Computed values

Task: estimate the DFT-r2SCAN result for a neutral Al monovacancy in Al6 Ca4 O12 Te1 [I-43m] (Al-rich conditions).
Answer: formation energy E_f 12.91 eV

Q: What does DFT-r2SCAN give for a neutral Pd vacancy in Sr2Pd [Pnma] (Pd-rich)?
A: The formation energy E_f is 1.67 eV.

Task: estimate the DFT-r2SCAN result for a neutral Sr monovacancy in strontium bismuth tantalate [Aea2] (Sr-rich conditions) (remark: Another defect let the crystal relax to a form that is 5 meV per atom lower, so the crystal is unstable at 0 K).
Answer: formation energy E_f 9.88 eV

Task: estimate the DFT-r2SCAN result for a neutral Mo vacancy in La6MoO12 [R-3] (Mo-rich).
Answer: formation energy E_f 13.78 eV

Q: What does DFT-r2SCAN give for a neutral Cr monovacancy in E-phase Mg3Cr2Al18 (Cr-rich conditions)?
A: The formation energy E_f is 1.64 eV.

Q: What does r²SCAN+rVV10 give for a neutral O monovacancy in B2 O9 S2 [C2] (Wyckoff 4c, x = 0.17, y = 0.35, z = 0.58, oxygen-rich)?
A: The formation energy E_f is 1.94 eV.

Task: estimate the DFT-r2SCAN result for a neutral Zn monovacancy in Cd5 O6 Zn1 [C2/m] (Zn-rich conditions).
Answer: formation energy E_f 4.60 eV

Task: estimate the r²SCAN+rVV10 result for a neutral Te monovacancy in Bi1 Sb7 Te12 [C2/m] (under Te-rich conditions, 8j site with fractional coordinates 0.03, 0.38, 0.35).
Answer: formation energy E_f 1.57 eV

Q: What does DFT-r2SCAN give for a neutral Ge vacancy in Ni2Ge [P63/mmc] (Ge-rich) (remark: Another defect let the crystal relax to a form that is 8 meV per atom lower, so the crystal may be unstable, though in a metal so small a gain may come from the sampling of k-points)?
A: The formation energy E_f is 0.41 eV.

Task: estimate the DFT-r2SCAN result for a neutral O monovacancy in ditellurium pentoxide [P21] (Wyckoff position 2a at (0.33, 0.21, 0.22), O-rich limit).
Answer: formation energy E_f 1.07 eV

Task: estimate the DFT-r2SCAN result for a neutral Pt monovacancy in Ce1 Ge1 Pt1 [Pmmn] (4e site (0.25, 0.6, 0.92), under Pt-rich conditions).
Answer: formation energy E_f 2.30 eV

Task: estimate the DFT-r2SCAN result for a neutral Se monovacancy in hexagonal nickel selenide (Se-rich conditions).
Answer: formation energy E_f 2.16 eV

Q: What does r²SCAN+rVV10 give for a neutral Ga monovacancy in Ga4 In1 Sb5 [R3m] (Wyckoff position 3a at (0, 0, 0.6), Ga-rich limit) (remark: ends as Sb on Ga's site beside a vacancy of Sb)?
A: The formation energy E_f is 1.57 eV.

Task: estimate the DFT-r2SCAN result for a neutral Ir monovacancy in Ca3 Ir1 O6 [R-3] (Wyckoff position 3a at (0, 0, 0), Ir-rich limit).
Answer: formation energy E_f 9.50 eV

Task: estimate the r²SCAN+U result for a neutral La monovacancy in La3 Mn2 O14 Sb3 [R-3m] (La-rich conditions).
Answer: formation energy E_f 9.71 eV

Q: What does r²SCAN+rVV10 give for a neutral Hg monovacancy in Ag1 Hg2 In1 Te4 [I-42m] (Hg-rich conditions)?
A: The formation energy E_f is 0.95 eV.

Task: estimate the DFT-r2SCAN result for a neutral Se monovacancy in Cu1 F1 Se1 Sr1 [P4/nmm] (Se-rich conditions).
Answer: formation energy E_f 2.93 eV

Q: What does DFT-r2SCAN give for a neutral Y vacancy in fergusonite YNbO4 [C2/c] (Y-rich)?
A: The formation energy E_f is 15.13 eV.

Q: What does DFT-r2SCAN give for a neutral Cr monovacancy in B4 Cr1 U1 [Pbam] (Cr-rich conditions)?
A: The formation energy E_f is 2.48 eV.

Task: estimate the DFT-r2SCAN result for a neutral Nb monovacancy in B6 Nb5 [Cmmm] (Wyckoff position 2a at (0, 0, 0), Nb-rich limit).
Answer: formation energy E_f 3.42 eV

Task: estimate the DFT-r2SCAN result for a neutral Co vacancy in SrCo2As2 [I4/mmm] (Co-rich).
Answer: formation energy E_f 0.43 eV

Q: What does DFT-r2SCAN give for a neutral O vacancy in BaLaGaO4 [P212121] (site 4a at 0.15 0.75 0.46, O-rich)?
A: The formation energy E_f is 4.74 eV.

Q: What does DFT-r2SCAN give for a neutral N monovacancy in Mn2 N1 Si1 Y1 [Cmcm] (N-rich conditions)?
A: The formation energy E_f is 3.32 eV.

Q: What does DFT-r2SCAN give for a neutral O monovacancy in wolframite-type indium vanadate [P2/c] (4g position, fractional coordinates 0.29, 0.4, 0.04, O-rich chemical potential)?
A: The formation energy E_f is 3.49 eV.

Task: estimate the DFT-r2SCAN result for a neutral O monovacancy in Ca1 O3 Pd1 Sr1 [C2/m] (Wyckoff 4i, x = 0.0, y = 0, z = 0.28, oxygen-rich growth).
Answer: formation energy E_f 2.91 eV

Q: What does DFT-r2SCAN give for a neutral Sb monovacancy in Al3 Ca3 O14 Sb1 Si2 [P321] (Sb-rich conditions)?
A: The formation energy E_f is 10.98 eV.

Q: What does DFT-r2SCAN give for a neutral O monovacancy in M'-yttrium tantalate (4g position, fractional coordinates 0.27, 0.44, 0.99, O-rich chemical potential)?
A: The formation energy E_f is 6.34 eV.

Task: estimate the DFT-r2SCAN result for a neutral Os monovacancy in Ag1 Os4 Zr5 [P4/mmm] (Wyckoff site 2h, x = 0.5, y = 0.5, z = 0.1, osmium-rich growth).
Answer: formation energy E_f 1.62 eV

Q: What does DFT-r2SCAN give for a neutral In vacancy in CaInIrO6 [P-31c] (In-rich)?
A: The formation energy E_f is 5.82 eV.

Task: estimate the DFT-r2SCAN result for a neutral Cr monovacancy in dichromium nitride [P-31m] (Cr-rich conditions).
Answer: formation energy E_f 1.07 eV

Q: What does DFT-r2SCAN give for a neutral Al vacancy in YAlGeO5 [Pbam] (Al-rich)?
A: The formation energy E_f is 13.20 eV.

Q: What does r²SCAN+U give for a neutral O monovacancy in Co1 O6 Ru1 Sr3 [C2/c] (8f site at (0.12, 0.09, 0.91), O-rich conditions)?
A: The formation energy E_f is 4.71 eV.